1. amorphous indium-zinc oxide (1:2 In:Zn), hydroxyl's H at interstitial H (charge -1; with two electrons trapped on metals): DFT-r2SCAN (remark: such values missed their lab check, which had only other elements; a learned potential made the glass; most sites may ionize in a larger cell; some sites include a lasting rearrangement of the glass; most sites are probably less stable than at charge +1) mean abs(C_Q) for ²H over 8 sites 0.241 MHz, smallest ²H NMR quadrupolar coupling magnitude C_Q in a set of 8 sites 0.174 MHz, ²H nuclear quadrupole coupling constant C_Q (absolute value, maximum over 8 sites) 0.292 MHz, SD (1σ) of abs(C_Q) for ²H over 8 sites 0.045 MHz
2. amorphous 5:1:6 indium-gallium-zinc oxide, H on metal at an O vacancy holding one H (charge +1): DFT-r2SCAN (remark: such values missed their lab check, which had only other elements; a learned potential made the glass; some sites include a lasting rearrangement of the glass) mean abs(C_Q) for ²H over 12 sites 0.054 MHz, smallest ²H NMR quadrupolar coupling magnitude C_Q in a set of 12 sites 0.035 MHz, ²H nuclear quadrupole coupling constant C_Q (absolute value, maximum over 12 sites) 0.080 MHz, SD (1σ) of abs(C_Q) for ²H over 12 sites 0.013 MHz
3. a-InGaZnO<sub>4</sub> at a low density of 5.24 g/cm³, H on metal at an O vacancy holding one H (charge -1; with two electrons trapped on metals): DFT-r2SCAN (remark: such values missed their lab check, which had only other elements; a learned potential made the glass; some sites may ionize in a larger cell; some sites include a lasting rearrangement of the glass; most sites are probably less stable than at charge +1) size of the quadrupole coupling C_Q of ²H (mean over the 6 sites where it's bonded to 1 In and 1 Zn) 0.062 MHz
4. amorphous 1:1:2 indium-gallium-zinc oxide, hydroxyl's H at interstitial H (charge -1; with two electrons trapped on metals): DFT-r2SCAN (remark: such values missed their lab check, which had only other elements; a learned potential made the glass; some sites may ionize in a larger cell; some sites aren't minima in HSE06; most sites include a lasting rearrangement of the glass; most sites are probably less stable than at charge +1) mean abs(C_Q) for ²H over 21 sites 0.247 MHz, smallest ²H NMR quadrupolar coupling magnitude C_Q in a set of 21 sites 0.128 MHz, ²H nuclear quadrupole coupling constant C_Q (absolute value, maximum over 21 sites) 0.303 MHz, SD (1σ) of abs(C_Q) for ²H over 21 sites 0.049 MHz, size of the quadrupole coupling C_Q of ²H (mean over the 4 sites where its O is bonded to 1 In, 1 Ga and 1 Zn) 0.216 MHz, arithmetic mean of the ²H C_Q magnitudes at the 9 sites where the O carrying the H is bound to 1 In and 2 Zn 0.252 MHz
5. amorphous 2:3:1 indium-gallium-zinc oxide, hydroxyl's H at interstitial H (charge +1): DFT-r2SCAN (remark: such values missed their lab check, which had only other elements; a learned potential made the glass; some sites include a lasting rearrangement of the glass) mean abs(C_Q) for ²H over 8 sites 0.249 MHz, smallest ²H NMR quadrupolar coupling magnitude C_Q in a set of 8 sites 0.192 MHz, ²H nuclear quadrupole coupling constant C_Q (absolute value, maximum over 8 sites) 0.279 MHz, SD (1σ) of abs(C_Q) for ²H over 8 sites 0.029 MHz
6. amorphous In-Ga-Zn oxide (In:Ga:Zn = 2:2:1), H on metal at interstitial H (charge -1): HSE06 on r2SCAN geometries (remark: such values missed their lab check, which had only other elements; a learned potential made the glass; some sites aren't minima in HSE06; some sites include a lasting rearrangement of the glass; most sites probably have a lower form) size of the quadrupole coupling C_Q of ²H (mean over the 4 sites where it's bonded to 1 In) 0.058 MHz, size of the quadrupole coupling C_Q of ²H (mean over the 8 sites where it's bonded to 2 In) 0.057 MHz, size of the quadrupole coupling C_Q of ²H (mean over the 4 sites where it's bonded to 1 In and 1 Ga) 0.058 MHz, size of the quadrupole coupling C_Q of ²H (mean over the 5 sites where it's bonded to 1 In and 1 Zn) 0.061 MHz
7. amorphous 10:1:1 indium-gallium-zinc oxide, H on metal at an O vacancy holding one H (charge -1; with two electrons trapped on metals): LAK on r2SCAN geometries (remark: such values missed their lab check, which had only other elements; a learned potential made the glass; most sites may ionize in a larger cell; some sites include a lasting rearrangement of the glass; most sites are probably less stable than at charge +1) mean abs(C_Q) for ²H over 9 sites 0.054 MHz, smallest ²H NMR quadrupolar coupling magnitude C_Q in a set of 9 sites 0.038 MHz, ²H nuclear quadrupole coupling constant C_Q (absolute value, maximum over 9 sites) 0.071 MHz, SD (1σ) of abs(C_Q) for ²H over 9 sites 0.012 MHz
8. amorphous 2:1:3 indium-gallium-zinc oxide, H on metal at an O vacancy holding one H (charge +1): HSE06 on r2SCAN geometries (remark: such values missed their lab check, which had only other elements; a learned potential made the glass) mean abs(C_Q) for ²H over 6 sites 0.053 MHz, smallest ²H NMR quadrupolar coupling magnitude C_Q in a set of 6 sites 0.037 MHz, ²H nuclear quadrupole coupling constant C_Q (absolute value, maximum over 6 sites) 0.067 MHz, SD (1σ) of abs(C_Q) for ²H over 6 sites 0.012 MHz
9. amorphous indium-zinc oxide (5:1 In:Zn), hydroxyl's H at interstitial H (charge +1): HSE06 on r2SCAN geometries (remark: such values missed their lab check, which had only other elements; a learned potential made the glass) mean abs(C_Q) for ²H over 8 sites 0.227 MHz, smallest ²H NMR quadrupolar coupling magnitude C_Q in a set of 8 sites 0.176 MHz, ²H nuclear quadrupole coupling constant C_Q (absolute value, maximum over 8 sites) 0.309 MHz, SD (1σ) of abs(C_Q) for ²H over 8 sites 0.046 MHz
10. amorphous 1:3:2 indium-gallium-zinc oxide, hydroxyl's H at interstitial H (charge +1): HSE06 on r2SCAN geometries (remark: such values missed their lab check, which had only other elements; a learned potential made the glass) mean abs(C_Q) for ²H over 21 sites 0.245 MHz, smallest ²H NMR quadrupolar coupling magnitude C_Q in a set of 21 sites 0.163 MHz, ²H nuclear quadrupole coupling constant C_Q (absolute value, maximum over 21 sites) 0.300 MHz, SD (1σ) of abs(C_Q) for ²H over 21 sites 0.044 MHz, arithmetic mean of the ²H C_Q magnitudes at the 4 sites where the O carrying the H is bound to 1 In and 1 Ga 0.224 MHz, size of the quadrupole coupling C_Q of ²H (mean over the 3 sites where its O is bonded to 1 In, 1 Ga and 1 Zn) 0.262 MHz
11. amorphous 2:1:2 indium-gallium-zinc oxide, H on metal at an O vacancy holding two H (charge 0): LAK on r2SCAN geometries (remark: such values missed their lab check, which had only other elements; a learned potential made the glass; some sites include a lasting rearrangement of the glass) mean abs(C_Q) for ²H over 8 sites 0.067 MHz, smallest ²H NMR quadrupolar coupling magnitude C_Q in a set of 8 sites 0.028 MHz, ²H nuclear quadrupole coupling constant C_Q (absolute value, maximum over 8 sites) 0.090 MHz, SD (1σ) of abs(C_Q) for ²H over 8 sites 0.019 MHz
12. amorphous Ga-Zn oxide (Ga:Zn = 1:5), hydroxyl's H at interstitial H (charge -1; with two electrons trapped on metals): HSE06 on r2SCAN geometries (remark: such values missed their lab check, which had only other elements; a learned potential made the glass; some sites may ionize in a larger cell; most sites include a lasting rearrangement of the glass; most sites are probably less stable than at charge +1) mean abs(C_Q) for ²H over 8 sites 0.238 MHz, smallest ²H NMR quadrupolar coupling magnitude C_Q in a set of 8 sites 0.157 MHz, ²H nuclear quadrupole coupling constant C_Q (absolute value, maximum over 8 sites) 0.289 MHz, SD (1σ) of abs(C_Q) for ²H over 8 sites 0.042 MHz